| Compound | Space group | Functional | Result |
|---|---|---|---|
| Y6IrCu2 | Immm, #71 | r2SCAN | avg. Bader charge (Y) 1.17 e; avg. Bader charge (Ir) -3.26 e; avg. Bader charge (Cu) -1.71 e |
| MgPtAl | Pnma, #62 | r2SCAN | avg. Bader charge (Mg) 1.61 e; avg. Bader charge (Pt) -3.45 e; avg. Bader charge (Al) 1.84 e |
| Zr(HPO3)2 | P-3m1 | r²SCAN+rVV10 | avg. Bader charge (Zr) 2.84 e; avg. Bader charge (H) -0.57 e; avg. Bader charge (P) 3.70 e; avg. Bader charge (O) -1.52 e |
| PrPdAl | P-62m, #189 | r2SCAN | avg. Bader charge (Pr) 1.41 e; avg. Bader charge (Pd) -1.96 e; avg. Bader charge (Al) 0.54 e |
| Gd3Lu13O24 | C2 | r2SCAN | avg. Bader charge (Gd) 2.11 e; avg. Bader charge (Lu) 2.18 e; avg. Bader charge (O) -1.45 e |
| Na6CuF8 | I4/mmm, #139 | r²SCAN+U | avg. Bader charge (Na) 0.90 e; avg. Bader charge (Cu) 1.41 e; avg. Bader charge (F) -0.85 e |
| YCuAuGa2 | P4/nmm | r2SCAN | avg. Bader charge (Y) 1.75 e; avg. Bader charge (Cu) -0.72 e; avg. Bader charge (Au) -0.90 e; avg. Bader charge (Ga) -0.06 e |
| TlAcGeS4 | P21/m, #11 | r²SCAN+rVV10 | avg. Bader charge (Tl) 0.69 e; avg. Bader charge (Ac) 2.11 e; avg. Bader charge (Ge) 1.38 e; avg. Bader charge (S) -1.04 e |
| Ta(O2)F5 | Imm2, #44 | r²SCAN+rVV10 | avg. Bader charge (Ta) 3.25 e; avg. Bader charge (O) 0.00 e; avg. Bader charge (F) -0.65 e |
| AmTa2O7 | C2/m | r2SCAN | avg. Bader charge (Am) 2.43 e; avg. Bader charge (Ta) 3.04 e; avg. Bader charge (O) -1.22 e |
| Ca(OH)Cl·4H2O | P-1, #2 | r²SCAN+rVV10 | avg. Bader charge (Ca) 1.67 e; avg. Bader charge (O) -1.28 e; avg. Bader charge (H) 0.62 e; avg. Bader charge (Cl) -0.78 e |
| CsAgTiO3 | C2/c | r2SCAN | avg. Bader charge (Cs) 0.85 e; avg. Bader charge (Ag) 0.56 e; avg. Bader charge (Ti) 2.23 e; avg. Bader charge (O) -1.21 e |
| Ca3Cr2Si4O14 | C2/c, #15 | r²SCAN+U | avg. Bader charge (Ca) 1.65 e; avg. Bader charge (Cr) 1.89 e; avg. Bader charge (Si) 3.31 e; avg. Bader charge (O) -1.57 e |
| Ba2CaWN4 | Pmmn, #59 | r2SCAN | avg. Bader charge (Ba) 1.42 e; avg. Bader charge (Ca) 1.47 e; avg. Bader charge (W) 2.32 e; avg. Bader charge (N) -1.66 e |
| MnRh6Ga5 | Cmmm, #65 | r2SCAN | avg. Bader charge (Mn) 0.89 e; avg. Bader charge (Rh) -0.69 e; avg. Bader charge (Ga) 0.65 e |
| Ni20Sn3B6 | Fm-3m, #225 | r2SCAN | avg. Bader charge (Ni) -0.01 e; avg. Bader charge (Sn) 0.73 e; avg. Bader charge (B) -0.32 e |
| Sr5Pt2Zn5 | C2/m | r2SCAN | avg. Bader charge (Sr) 1.31 e; avg. Bader charge (Pt) -1.59 e; avg. Bader charge (Zn) -0.68 e |
| MnFe6Al5 | Cmmm | r2SCAN | avg. Bader charge (Mn) 0.25 e; avg. Bader charge (Fe) -1.21 e; avg. Bader charge (Al) 1.40 e |
| Zr2RuPtBi2 | I-42d | r2SCAN | avg. Bader charge (Zr) 1.61 e; avg. Bader charge (Ru) -1.28 e; avg. Bader charge (Pt) -1.61 e; avg. Bader charge (Bi) -0.17 e |
| La2Ir3Ga5 | Ibam, #72 | r2SCAN | avg. Bader charge (La) 1.58 e; avg. Bader charge (Ir) -1.33 e; avg. Bader charge (Ga) 0.17 e |
| CH5ClNO3PZn | P21/c, #14 | r²SCAN+rVV10 | avg. Bader charge (N) -1.13 e; avg. Bader charge (H) 0.34 e; avg. Bader charge (Zn) 1.35 e; avg. Bader charge (C) -0.35 e; avg. Bader charge (P) 3.70 e; avg. Bader charge (O) -1.52 e |
| La2ScAu3Ga4 | P-4m2, #115 | r2SCAN | avg. Bader charge (La) 1.58 e; avg. Bader charge (Sc) 1.49 e; avg. Bader charge (Au) -1.36 e; avg. Bader charge (Ga) -0.14 e |
| La3Pt8Au | R3m, #160 | r2SCAN | avg. Bader charge (La) 1.64 e; avg. Bader charge (Pt) -0.57 e; avg. Bader charge (Au) -0.35 e |
| TiV3C2As2 | P3m1, #156 | r2SCAN | avg. Bader charge (Ti) 1.57 e; avg. Bader charge (V) 1.36 e; avg. Bader charge (C) -1.82 e; avg. Bader charge (As) -0.99 e |
| Y6Pt2N | P21/c, #14 | r2SCAN | avg. Bader charge (Y) 1.44 e; avg. Bader charge (Pt) -3.09 e; avg. Bader charge (N) -2.04 e |
| Na5AmNbP4 | Cc | r2SCAN | avg. Bader charge (Na) 0.82 e; avg. Bader charge (Am) 1.28 e; avg. Bader charge (Nb) 1.36 e; avg. Bader charge (P) -1.69 e |
| C6H34B20N2O2 | P-1 | r²SCAN+rVV10 | avg. Bader charge (C) 0.29 e; avg. Bader charge (H) -0.18 e; avg. Bader charge (B) 0.48 e; avg. Bader charge (O) -1.23 e; avg. Bader charge (N) -1.42 e |
| LaAuGe2 | Cmcm | r2SCAN | avg. Bader charge (La) 1.58 e; avg. Bader charge (Au) -1.01 e; avg. Bader charge (Ge) -0.29 e |
| Ag2CuBrCl2 | Cmc21, #36 | r²SCAN+rVV10 | avg. Bader charge (Ag) 0.53 e; avg. Bader charge (Cu) 0.59 e; avg. Bader charge (Br) -0.47 e; avg. Bader charge (Cl) -0.59 e |
| Ca3IrO6 | R-3, #148 | r2SCAN | avg. Bader charge (Ca) 1.59 e; avg. Bader charge (Ir) 2.29 e; avg. Bader charge (O) -1.18 e |
| FeNb3Se10 | Pm, #6 | r²SCAN+rVV10 | avg. Bader charge (Fe) 0.78 e; avg. Bader charge (Nb) 1.63 e; avg. Bader charge (Se) -0.57 e |
| C22H14O3 | P-1, #2 | r²SCAN+rVV10 | avg. Bader charge (C) 0.11 e; avg. Bader charge (H) 0.08 e; avg. Bader charge (O) -1.19 e |